{"formula": "non-crystalline In-Zn oxide of metal composition In:Zn = 5:1", "case": "O atom (bonded to 4 In at 2.08 to 2.30 Å), defect-free, melt-quenched sample 4", "xc": "r2SCAN with semicore states", "remark": "such values missed their lab check; a learned potential made the glass", "¹⁷O NMR quadrupolar coupling parameter C_Q [MHz]": -2.53}
{"formula": "non-crystalline In-Zn oxide of metal composition In:Zn = 2:1", "case": "O atom (bonded to 4 In; 3.13 Å from the defect) at an O vacancy holding two H (charge +2; as one H on metal and a hydroxyl; the missing O was bonded to 4 In; nearest metals In at 1.9 Å, In at 2.0 Å, In at 2.4 Å, In at 2.6 Å and In at 3.3 Å)", "xc": "HSE06 on r2SCAN geometries", "remark": "such values missed their lab check; a learned potential made the glass; includes a lasting rearrangement of the glass", "¹⁷O NMR quadrupolar coupling parameter C_Q [MHz]": 2.46}
{"formula": "non-crystalline In-Ga oxide of metal composition In:Ga = 3:1", "case": "O atom (bonded to 3 In; 3.32 Å from the defect) at interstitial H (charge +1; as a hydroxyl; nearest metals In at 2.6 Å, In at 2.6 Å, In at 2.6 Å, In at 2.8 Å and In at 3.2 Å)", "xc": "LAK on r2SCAN geometries", "remark": "such values missed their lab check; a learned potential made the glass; includes a lasting rearrangement of the glass", "¹⁷O NMR quadrupolar coupling parameter C_Q [MHz]": 5.71}
{"formula": "amorphous Ga2O3", "case": "O atom (bonded to 3 Ga; 2.80 Å from the defect) at an O vacancy holding one H (charge -1; as H on metal; the missing O was bonded to 3 Ga; nearest metals Ga at 1.4 Å, Ga at 1.5 Å, Ga at 2.6 Å, Ga at 2.8 Å and Ga at 3.4 Å)", "xc": "HSE06 on r2SCAN geometries", "remark": "such values missed their lab check; a learned potential made the glass; the structure isn't a minimum in HSE06; metals trap two of the electrons", "¹⁷O NMR quadrupolar coupling parameter C_Q [MHz]": 6.90}
{"formula": "a-InGaZnO (In:Ga:Zn = 1:4:1)", "case": "O atom (bonded to 2 Ga and 2 Zn at 1.91 to 2.07 Å), defect-free, melt-quenched sample 5", "xc": "r2SCAN with semicore states", "remark": "such values missed their lab check; a learned potential made the glass", "¹⁷O NMR quadrupolar coupling parameter C_Q [MHz]": 4.26}
{"formula": "a-InGaZnO (In:Ga:Zn = 1:1:4)", "case": "O atom (bonded to 1 In, 1 Ga and 2 Zn; 2.73 Å from the defect) at an O vacancy (charge +2; the missing O was bonded to 1 In, 1 Ga and 2 Zn; nearest metals Zn at 2.1 Å, Zn at 2.3 Å, Ga at 2.3 Å, In at 2.6 Å and Ga at 2.9 Å)", "xc": "DFT (r2SCAN)", "remark": "such values missed their lab check; a learned potential made the glass", "¹⁷O NMR quadrupolar coupling parameter C_Q [MHz]": -3.05, "quadrupolar asymmetry": 0.43}
{"formula": "non-crystalline Ga-Zn oxide of metal composition Ga:Zn = 2:1", "case": "O atom (bonded to 3 Ga at 1.84 to 1.98 Å), defect-free, melt-quenched sample 3", "xc": "r2SCAN with semicore states", "remark": "such values missed their lab check; a learned potential made the glass; the sign means little, as η is near 1", "¹⁷O NMR quadrupolar coupling parameter C_Q [MHz]": -4.14}
{"formula": "amorphous In₂O₃", "case": "O atom (bonded to 4 In at 2.10 to 2.49 Å) (the higher in coupling of 2 such), defect-free, melt-quenched sample 6", "xc": "LAK on r2SCAN geometries", "remark": "such values missed their lab check; a learned potential made the glass", "¹⁷O NMR quadrupolar coupling parameter C_Q [MHz]": 3.14}
{"formula": "non-crystalline In-Zn oxide of metal composition In:Zn = 1:5", "case": "O atom (bonded to 1 In and 3 Zn; 3.02 Å from the defect) at an O vacancy holding one H (charge +1; as H on metal; the missing O was bonded to 1 In and 3 Zn; nearest metals Zn at 2.0 Å, Zn at 2.2 Å, In at 2.6 Å, Zn at 2.7 Å and Zn at 3.2 Å)", "xc": "DFT (r2SCAN)", "remark": "such values missed their lab check; a learned potential made the glass", "¹⁷O NMR quadrupolar coupling parameter C_Q [MHz]": -1.32, "quadrupolar asymmetry": 0.71}
{"formula": "non-crystalline In-Ga oxide of metal composition In:Ga = 1:1", "case": "O atom (bonded to 1 In and 2 Ga; 3.45 Å from the defect) at an O vacancy holding one H (charge +1; as H on metal; the missing O was bonded to 1 In and 2 Ga; nearest metals Ga at 1.6 Å, In at 2.1 Å, Ga at 2.1 Å, In at 3.5 Å and Ga at 3.7 Å)", "xc": "LAK on r2SCAN geometries", "remark": "such values missed their lab check; a learned potential made the glass", "¹⁷O NMR quadrupolar coupling parameter C_Q [MHz]": 5.13}
{"formula": "a-InGaZnO (In:Ga:Zn = 3:2:1)", "case": "O atom (bonded to 3 In and 1 Ga; 3.08 Å from the defect) at interstitial H (charge -1; as a hydroxyl; nearest metals Ga at 2.3 Å, In at 2.3 Å, In at 2.6 Å, In at 2.9 Å and Ga at 2.9 Å)", "xc": "DFT (r2SCAN)", "remark": "such values missed their lab check; a learned potential made the glass; it may ionize in a larger cell; metals trap two of the electrons, and in HSE06 such forms are almost never as stable as charge +1", "¹⁷O NMR quadrupolar coupling parameter C_Q [MHz]": 2.79, "quadrupolar asymmetry": 0.72}
{"formula": "non-crystalline Ga-Zn oxide of metal composition Ga:Zn = 1:5", "case": "O atom (bonded to 4 Zn at 1.97 to 2.09 Å), defect-free, melt-quenched sample 3", "xc": "LAK on r2SCAN geometries", "remark": "such values missed their lab check; a learned potential made the glass", "¹⁷O NMR quadrupolar coupling parameter C_Q [MHz]": 2.18}